Calculated properties

CaCu3Ti2Ta2O12 (Pn-3)
functional: DFT-r2SCAN
bulk elastic modulus: 219 GPa

Sr6Cd2As2S5 (R-3m)
functional: DFT-r2SCAN
bulk elastic modulus: 52 GPa

W2OsRh3 (P2/c)
functional: DFT-r2SCAN
bulk elastic modulus: 331 GPa

Ag11V12O36 (C2)
functional: DFT-r2SCAN
bulk elastic modulus: 40 GPa

FeAsO3 (C2/m)
functional: r2SCAN+U
bulk elastic modulus: 19 GPa

Lu2C (R-3m)
functional: r2SCAN+D4
bulk elastic modulus: 78 GPa

KCdZn2(BO3)2F (P-31c)
functional: DFT-r2SCAN
bulk elastic modulus: 90 GPa

CsHf2N3 (P-3m1)
functional: DFT-r2SCAN
bulk elastic modulus: 140 GPa

CeCoGa (Pnma)
functional: DFT-r2SCAN
bulk elastic modulus: 70 GPa

Mg6NbSb2N9 (C2/m)
functional: r2SCAN+rVV10
bulk elastic modulus: 178 GPa

KPtO3 (Pn-3)
functional: DFT-r2SCAN
bulk elastic modulus: 93 GPa

CuMg4O5 (P-1)
functional: r2SCAN+U
bulk elastic modulus: 166 GPa

InTaSe2 (P-6m2)
functional: r2SCAN+rVV10
bulk elastic modulus: 53 GPa

GaReO5 (P212121)
functional: DFT-r2SCAN
bulk elastic modulus: 8 GPa

RhPtSb2 (Pnnm)
functional: DFT-r2SCAN
bulk elastic modulus: 147 GPa

SbTe2 (C2/m)
functional: r2SCAN+D4
bulk elastic modulus: 22 GPa

B3S4Br (P3121)
functional: DFT-r2SCAN
bulk elastic modulus: 3 GPa

KTi2O2N (P63/mmc)
functional: DFT-r2SCAN
bulk elastic modulus: 167 GPa

Ba3Y4O9 (R32)
functional: DFT-r2SCAN
bulk elastic modulus: 110 GPa

Li2CaRh2Ga2 (R-3m)
functional: r2SCAN+rVV10
bulk elastic modulus: 59 GPa

W35C37 (P-6m2)
functional: DFT-r2SCAN
bulk elastic modulus: 401 GPa

Zr5RuN3 (P4/mmm)
functional: DFT-r2SCAN
bulk elastic modulus: 212 GPa

BaSrF4 (P4/mmm)
functional: DFT-r2SCAN
bulk elastic modulus: 67 GPa

Sc5PdGe2 (Cmcm)
functional: DFT-r2SCAN
bulk elastic modulus: 89 GPa